{"formula": "LaRhSi(001) surface", "sg": "P2_13", "case": "6.3 Å thick layer", "xc": "HSE06 hybrid DFT", "work function [eV]": 3.31}
{"formula": "CaGaI3", "sg": "C2/m", "case": "(110) surface, 19.4 Å film", "xc": "GGA-PBEsol", "CBM depth below vacuum [eV]": 2.90}
{"formula": "Ta4AgAu", "sg": "P1", "xc": "HSE06 hybrid DFT", "calculated E_gap [eV]": 0.00}
{"formula": "Mg2CdZnO4", "sg": "P4/mmm", "case": "neutral Mg vacancy (site 1 of 2), 32-atom cell, from the pure elements", "xc": "HSE06 hybrid DFT", "remark": "doubtful: it includes the strain energy of another functional's geometry", "ΔEf [eV]": 8.71}
{"formula": "AgNCO", "sg": "R3m", "case": "neutral H_i defect, 32-atom simulation cell", "xc": "r2SCAN meta-GGA", "maximum atomic displacement in the host lattice [Å]": 0.353}
{"formula": "Ba2AuCu", "sg": "Pmc21", "xc": "HSE06 hybrid DFT", "D(E) averaged from about 0.4 eV below to about 0.4 eV above EF [states/eV per atom]": 0.551}
{"formula": "Nb8Pt(110) surface", "sg": "I4/mmm", "case": "13.7 Å thick layer", "xc": "r2SCAN meta-GGA", "calculated E_gap [eV]": 0.00}
{"formula": "Sr2SnPbH12", "sg": "R-3", "xc": "SevenNet-l3i5 (machine-learned potential)", "V/N [Å³/atom]": 12.4}